DFT results

[PBEsol] pentlandite FeCo8S8: electronic DOS in a window of about ±0.4 eV centered on the Fermi energy = 0.440 states/eV per atom
[PBEsol] ordered ZnSe0.5S0.5 in P-4m2, biaxially strained by +2% in the (001) plane: lattice constant a = 3.966 Å, c = 5.368 Å
[MACE-MPA-0 (machine-learned potential)] Cd2HgS2Se in P3m1, neutral point defect Se_Hg, +1.6% biaxial epitaxial strain on (0001) (ordered-phase indexing), 24-atom simulation cell, elemental phases as reference: energy of formation = 1.43 eV
[HSE06@PBE] ZrS2 (zirconium disulphide) in P2_1/c, (001) facet, thickness t = 9.3 Å: E_vac − E_CBM = 3.80 eV